Task: estimate the DFT (r2SCAN) result for monoclinic TaNbWMo3 (space group #11).
Answer: Ta 5d partial density of states at the Fermi level per eV per Ta atom 0.40, Nb 4d partial density of states at the Fermi level per eV per Nb atom 0.44, W 5d partial density of states at the Fermi level per eV per W atom 0.30 and Mo 4d partial density of states at the Fermi level per eV per Mo atom 0.38

Task: estimate the DFT (r2SCAN) result for tetragonal MnNiPd14 (space group #123).
Answer: Mn 3d partial density of states at the Fermi level per eV per Mn atom 0.10, Ni 3d partial density of states at the Fermi level per eV per Ni atom 1.84 and Pd 4d partial density of states at the Fermi level per eV per Pd atom 0.97

Q: What does DFT (r2SCAN) give for tetragonal Zr3Rh5Si2 (space group #127)?
A: The Zr 4d partial density of states at the Fermi level per eV per Zr atom is 0.88, the Rh 4d partial density of states at the Fermi level per eV per Rh atom is 0.42 and the Si 3p partial density of states at the Fermi level per eV per Si atom is 0.30.

Q: What does DFT (r2SCAN) give for hexagonal Pd3Au3Zn2 (space group #189)?
A: The Pd 4d partial density of states at the Fermi level per eV per Pd atom is 0.18, the Au 5d partial density of states at the Fermi level per eV per Au atom is 0.091 and the Zn 3d partial density of states at the Fermi level per eV per Zn atom is 0.005.

Task: estimate the DFT (r2SCAN) result for rhombohedral ScMg3Cu8 (space group #160).
Answer: Sc 3d partial density of states at the Fermi level per eV per Sc atom 1.61 and Cu 3d partial density of states at the Fermi level per eV per Cu atom 0.14

Task: estimate the DFT (r2SCAN) result for monoclinic YAu2Sn2 (space group #11).
Answer: Y 4d partial density of states at the Fermi level per eV per Y atom 0.39, Au 5d partial density of states at the Fermi level per eV per Au atom 0.059, Sn 5s partial density of states at the Fermi level per eV per Sn atom 0.043 and Sn 5p partial density of states at the Fermi level per eV per Sn atom 0.32

Task: estimate the DFT (r2SCAN) result for rhombohedral BaPd2Al (space group #166).
Answer: Ba 5d partial density of states at the Fermi level per eV per Ba atom 0.50, Pd 4d partial density of states at the Fermi level per eV per Pd atom 0.18 and Al 3p partial density of states at the Fermi level per eV per Al atom 0.55

Task: estimate the DFT (r2SCAN) result for tetragonal Sr2MgPd4Si3 (space group #115).
Answer: Sr 4d partial density of states at the Fermi level per eV per Sr atom 0.53, Pd 4d partial density of states at the Fermi level per eV per Pd atom 0.28 and Si 3p partial density of states at the Fermi level per eV per Si atom 0.75

Q: What does DFT (r2SCAN) give for Ba3SrAl8 (space group R3m)?
A: The Ba 5d partial density of states at the Fermi level per eV per Ba atom is 0.49, the Sr 4d partial density of states at the Fermi level per eV per Sr atom is 0.44 and the Al 3p partial density of states at the Fermi level per eV per Al atom is 0.39.

Task: estimate the DFT (r2SCAN) result for Hf2CrNi (space group P4/mmm).
Answer: Hf 5d partial density of states at the Fermi level per eV per Hf atom 0.63, Cr 3d partial density of states at the Fermi level per eV per Cr atom 0.88 and Ni 3d partial density of states at the Fermi level per eV per Ni atom 0.62

Q: What does DFT (r2SCAN) give for hexagonal YIr6Ge3Si (space group #187)?
A: The Y 4d partial density of states at the Fermi level per eV per Y atom is 0.22, the Ir 5d partial density of states at the Fermi level per eV per Ir atom is 0.44, the Ge 4s partial density of states at the Fermi level per eV per Ge atom is 0.021, the Ge 4p partial density of states at the Fermi level per eV per Ge atom is 0.11 and the Si 3p partial density of states at the Fermi level per eV per Si atom is 0.11.

Q: What does DFT (r2SCAN) give for V2CrFe (space group Fm-3m)?
A: The V 3d partial density of states at the Fermi level per eV per V atom is 0.57, the Cr 3d partial density of states at the Fermi level per eV per Cr atom is 0.30 and the Fe 3d partial density of states at the Fermi level per eV per Fe atom is 0.32.